Formula & Space group & System & Functional & Remark & Result \\
\hline
gallium fluoride GaF$_{3}$ & - & slab cut parallel to the (10-10) plane, ≈7 Å thick, F → Br substitution at the outermost F sites & HSE06 & - & electron affinity 3.71 eV \\
Zr3Mn2Au & P4/mmm & (110) surface, 8.9 Å film & GGA-PBEsol & - & density of states within about 0.2 eV of the Fermi level 1.107 states/eV per atom; spin polarisation near the Fermi level -39.28 %; largest spin moment on one atom 2.053 μB \\
HfNi7As2 & I4/mmm & (100) surface, 7.4 Å film & r²SCAN+SOC & - & theoretical band gap 0.00 eV \\
calcium manganese bromide Ca$_{2}$MnBr$_{6}$ & - & neutral calcium-site vacancy (VCa) in a sheet, simulation box of 27 atoms & r²SCAN+rVV10 & - & net spin moment of the cell 13 μB; largest spin moment on one atom 4.558 μB \\
ordered PtSe$_{1.5}$Te$_{0.5}$ & Pm, #6 & - & LDA & - & density of states within about 0.4 eV of the Fermi level 0.326 states/eV per atom \\
magnesium indium nitride Mg$_{6}$In$_{2}$N & P4/mmm, #123 & - & HSE06 & - & density of states within about 0.4 eV of the Fermi level 0.270 states/eV per atom \\
La2PdCuGe2 & P-6m2 & - & HSE06 & doubtful: it includes the strain energy of another functional's geometry & formation energy -0.92 eV/atom \\
yttrium scandium telluride Y$_{2}$ScTe$_{2}$ & P4/mbm, #127 & (1 0 1) slab, slab thickness = 12.4 Å & r²SCAN & - & density of states within about 0.2 eV of the Fermi level 0.932 states/eV per atom \\
Hf4Fe & I4/m & (100) surface, 3.8 Å film & HISS & - & net magnetic moment 0.29 μB/atom \\
Ti5Mo & P-1 & - & MACE-MPA-0 (machine-learned potential) & - & formation energy -0.03 eV/atom \\
MgAu4Zn2Al & R-3m & Si substituting for Al, 1 in 4 & vdW-DF2 & doubtful: it includes the strain energy of another functional's geometry & substitution energy 1.79 eV \\
In8P6AsSb & Pm & neutral Sb-on-In antisite (site 3 of 8), 32-atom cell, from the pure elements & GGA-PBEsol & - & formation energy 1.57 eV \\
C40 MoSi$_{2}$ & - & iron dopant on a molybdenum site (FeMo), site fraction 1/9 & HSE06 & - & theoretical gap between filled and empty levels 0.058 eV; net spin moment of the cell 2 μB; largest spin moment on one atom 2.608 μB \\
Nb2Cr3Al & R-3m & neutral Nb-on-Al antisite, 24-atom cell & HSE06 & - & density of states within about 0.4 eV of the Fermi level 0.455 states/eV per atom \\
MgCd2Se2Te & P3m1 & - & GGA-PBEsol & - & theoretical band gap 0.40 eV \\
zirconium iridium nitride Zr$_{3}$IrN & Cmcm, #63 & neutral iridium-site vacancy (VIr), 30 atoms per supercell, pure elements as reference & r²SCAN & - & formation energy 3.15 eV \\